First-principles data

Q: What does r2SCAN give for interstitial F at the Σ3 (111)[1-10] symmetric tilt grain boundary in CsCl-type RuAl (one solute atom per 0.62 nm²) (remark: not checked against measurements)?
A: The segregation energy from an interstitial site in bulk RuAl (negative if bound) (most stable site) is -2.42 eV.

Q: What does r²SCAN+rVV10 give for the reaction Si* + F* + Si(CH3)3(OCH3)(g) → Si(OCH3)* + SiF(CH3)3(g) at a top Si atom (originally bonded to 3 O and 1 F) on (101) surface of α-cristobalite SiO2 with 4.9 F/nm² (surface unit cell of 1.63 nm²) (remark: not checked against measurements)?
A: The reaction energy of the ligand's uptake is -0.27 eV.

Task: estimate the rev-vdW-DF2//r²SCAN+rVV10 result for the reaction IrCl2(CO)* + CO(g) → IrCl2(CO)2* at the added Ir atom (originally bonded to 3 Ir) on Ir(111) with a single adatom (surface unit cell of 1.59 nm²) (remark: not checked against measurements; a state may be metastable).
Answer: reaction energy of the ligand's uptake -1.66 eV

Task: estimate the ωB97M-V//ωB97X-D3(BJ) result for the gas-phase dissociation TeEtCl⁻ → TeCl⁻ + C2H5 (remark: not checked against measurements).
Answer: dissociation energy at 0 K 1.35 eV

Task: estimate the r²SCAN-D4//ωB97X-D3(BJ) result for the gas-phase dissociation Zn(OH)(dmap) → Zn(dmap) + OH (dmap: 1-dimethylamino-2-propoxo) (remark: not checked against measurements).
Answer: bond dissociation energy at 0 K 4.19 eV

Task: estimate the HSE06 result for a W-on-Hf substitution in monoclinic hafnium(IV) oxide (remark: a charge may not be stable; a further charge may be stable).
Answer: lowest stable charge -2 e

Q: What does r²SCAN+rVV10 give for polar o-ZrO2 with 25% of the cations replaced by Ti (zero stress, one Zr24Ti8O64 special quasirandom structure (SQS))?
A: The mean Bader charge of Ti is 2.36 e, the mean Bader charge of Zr is 2.69 e and the mean Bader charge of O is -1.30 e.

Q: What does ωB97X-D3(BJ) give for gaseous Ru(CO)4(thf)⁺ (doublet, cation of: tetracarbonyl(tetrahydrofuran)ruthenium)?
A: The highest Hirshfeld spin population on one carbonyl ligand is 0.08 and the Hirshfeld spin population on the tetrahydrofuran ligand is 0.03.

Task: estimate the optB88-vdW//rev-vdW-DF2 result for the reaction 55 TiAl(s) + Ti(N(CH3)2)3Cp(g) → 55/2 TiAl2(s) + 3 Ti2N(s) + 23/2 TiH2(s) + 11 TiC(s) (remark: this method missed its lab check, putting depositions too far uphill).
Answer: electronic reaction energy -38.29 eV, reaction free energy with each gas at 1 bar (200 °C) -36.76 eV, reaction free energy with each gas at 1 bar (300 °C) -36.03 eV and reaction free energy with each gas at 1 bar (400 °C) -35.34 eV

Task: estimate the rev-vdW-DF2//r²SCAN+rVV10 result for the reaction WOCl4 → WOCl* + Cl* + Cl* + Cl* (in which further bonds part too) on bare tungsten(110) (1.13 nm² surface unit cell) (remark: not checked against measurements; other bonds change too).
Answer: reaction energy (from the separated reactants to the adsorbed products, with the surface annealed) -6.68 eV

Task: estimate the optB88-vdW//r²SCAN+rVV10 result for the reaction Hf(NMe2)4 → Hf(NMe2)3* + NMe2* (Hf(NMe2)4 = tetrakis(dimethylamido)hafnium) at a full inhibitor layer of aniline (bound by aniline → C6H6N* + ½ H2; 4.3 per nm²) on clean NiAl(110) surface (0.92 nm² surface unit cell) (remark: not checked against measurements; from a constrained structure, not a true saddle; its electronic state is in doubt; the inhibitors move aside, over an unknown barrier).
Answer: transition-state energy (relative to the separated reactants) 3.85 eV, activation barrier (from the adsorbed state) 4.87 eV and shift of the transition-state energy by the inhibitor (inhibited less uninhibited surface, each at its best site) 5.45 eV

Task: estimate the HSE06 result for a Cl interstitial in ceria (ceric oxide) (space group Fm-3m) (chemical potentials referenced to the elemental phases) (remark: a lower state may be missing; not checked against measurements).
Answer: formation energy with Fermi level in mid gap 3.94 eV, most stable charge with Fermi level in mid gap -1 e, formation energy with Fermi level at valence band top (charge +3) 0.24 eV, formation energy with Fermi level at valence band top (charge +1) 2.47 eV and formation energy with Fermi level at valence band top (charge -1) 5.75 eV

Task: estimate the HSE06-D3(BJ)//r²SCAN+rVV10 result for the reaction CH2CH(CH3)2* → H* + CH2C(CH3)2(g) (β-hydride elimination; the group's β H atom goes to the Si atom that bore the alkyl) at the two atoms of one dimer (Si-CH2CH(CH3)2 and Si-H) on otherwise hydrogen-terminated Si(001)-2×1 surface (2.36 nm² surface cell) (remark: its k-points omit Γ, so the gap may be too wide).
Answer: lowest unoccupied level of the slab (after the step, with any gaseous product gone, relative to vacuum) -3.22 eV

Task: estimate the r2SCAN result for Cl substituting for Si at the coincidence interface of C54 TiSi2(001) with Si-terminated 3C-SiC(111) (substituting on the most open Si site, one solute atom per 0.59 nm², matched at 3:7 surface cells, rotated by 10.7°, SiC strained by 1.6% and 1%, with a the shortest axis and c the longest) (remark: not checked against measurements; an idealized interface, with no sites tried inside the SiC).
Answer: segregation energy from a substitutional site in bulk TiSi2 (negative if bound) -0.74 eV

Q: What does r2SCAN give for the B-O pair (B(C)–O(i)) in 4H-carborundum (4H polytype, charge -1, Cs symmetry, local vibrational mode: the highest of 2, shared by the defect's O and B)?
A: The share of the mode's kinetic energy (on the defect's O) is 0.62, the share of the mode's kinetic energy (on the defect's B) is 0.27, the share of the mode's kinetic energy (on a Si 1.58 Å from the defect's O) is 0.07 and the angle of the motion from the c axis (for the defect's O) is 68 degrees.

Q: What does CCSD(T)//ωB97X-D3(BJ) give for the gas-phase DI channel e⁻ + CF2Cl → 2e⁻ + CFCl⁺ + F (remark: not checked against measurements)?
A: The thermochemical threshold energy at 0 K is 14.05 eV.